DFT results

Calculations on the surface reaction CH₃CH(CH₃)OH_ads → CH₃CH(CH₂)OH_ads + H_ads on Mo(110) with 8.0 × 10¹⁴ cm⁻² of preadsorbed Cl (1.12 nm² cell) with harmonic transition-state theory on r2SCAN+rVV10//rev-vdW-DF2 (remark: the same calculation in rev-vdW-DF2 missed its lab check on clean surfaces' barriers; the barrier may be too high, as the path starts above the reactants' lowest state; the layer rearranges into a higher form than its reference, and a lower one may exist; may be too fast, as any rise to the separated fragments isn't counted) yield a log10 of the reactive uptake coefficient at 300 °C, excluding site blocking by the layer of -14.0.

Calculations on SiHCl₃* → SiHCl₂* + Cl* on Ru/Si-terminated RuSi(110) (CsCl-type) with 12.3 O per nm² already adsorbed (0.97 nm² cell) with harmonic transition-state theory on rev-vdW-DF2 (remark: this method missed its lab check on clean surfaces' barriers; the layer has a lower arrangement that the search missed; the barrier may be too high, as the path starts above the reactants' lowest state; the surface itself rearranges; counts from the reactant's rearranged layer; the top may be too high, as its layer is in a higher form than the reactant's; the search may have missed a lower arrangement of the layer; may include a further rebuilding of the surface) yield a log10 of the reactive uptake coefficient at 300 °C, excluding site blocking by the layer of -27.3.

With harmonic transition-state theory on rev-vdW-DF2, we obtain for the surface reaction AlH(CH₃)₂(ads) → Al(CH₃)₂(ads) + H(ads) on CoAl(110) (Al/Co termination, Al precoverage 14.3 nm⁻²) (0.91 nm² cell) (remark: this method missed its lab check on clean surfaces' barriers) a base-10 logarithm of the reactive sticking coefficient at 300 °C of 0.0.

Calculations on the reaction SiH3N(CH3)2* → SiH2N(CH3)2* + H* on Si-terminated MnP-type RhSi(011) (axes b < a < c) precovered with 3.8 CH2CHCH2 per nm² (1.58 nm² cell) with harmonic transition-state theory on r2SCAN+rVV10//rev-vdW-DF2 (remark: the same calculation in rev-vdW-DF2 missed its lab check on clean surfaces' barriers; the layer has a lower arrangement that the search missed; the layer rearranges into a higher form than its reference, and a lower one may exist; any barrier to entering the layer is left out; may be too fast, as any rise to the separated fragments isn't counted) yield a log10 of the reactive uptake coefficient at 300 °C, excluding site blocking by the layer of -0.1.

Calculations on the reaction Ru(cymene)(tmm)* → Ru(tmm)* + cymene* on Ru(0001) precovered with 7.5 O per nm² (1.59 nm² cell, cymene: p-cymene, tmm: trimethylenemethane) with harmonic transition-state theory on rev-vdW-DF2 (remark: this method missed its lab check on clean surfaces' barriers; the path may rise further; any barrier to entering the layer is left out; only an estimate, as no saddle converged; may be too fast, as any rise to the separated fragments isn't counted) yield a log10 of the reactive uptake coefficient at 300 °C, excluding site blocking by the layer of -6.3.

With harmonic transition-state theory on r2SCAN+rVV10//rev-vdW-DF2, we obtain for the reaction Co(CH2CHCH2)(CO)3* → Co(CH2CHCH2)(CO)2* + CO* on Co/Si-terminated CoSi(100) precovered with 15.4 H per nm² (1.56 nm² cell) (remark: the same calculation in rev-vdW-DF2 missed its lab check on clean surfaces' barriers; the slab's lower magnetic state isn't used; may be too fast, as any rise to the separated fragments isn't counted) a log10 of the reactive uptake coefficient at 300 °C, excluding site blocking by the layer of -1.9.

Calculations on the reaction IrCl(CO)3* → IrCl(CO)2* + CO* on Si-terminated IrSi(011) (axes b < a < c) precovered with 19.1 Ir per nm² (1.57 nm² cell) with harmonic transition-state theory on optB88-vdW//rev-vdW-DF2 (remark: the same calculation in rev-vdW-DF2 missed its lab check on clean surfaces' barriers; may be too fast, as any rise to the separated fragments isn't counted) yield a base-10 logarithm of the reactive sticking coefficient at 300 °C of 0.0.

With harmonic transition-state theory on RPBE//rev-vdW-DF2, we obtain for TaCl₅* → TaCl₄* + Cl* on I-precovered, Al-terminated Al₃Ta(110) (4.3 I/nm²) (1.4 nm² cell) (remark: any barrier to entering the layer is left out) a log10 of the reactive uptake coefficient at 300 °C, excluding site blocking by the layer of -22.5.